Calculated properties

- LiFeGe2O6 (C2/c): r²SCAN+U mean Bader charge (Li) 0.92 e, mean Bader charge (Fe) 1.98 e, mean Bader charge (Ge) 2.50 e, mean Bader charge (O) -1.32 e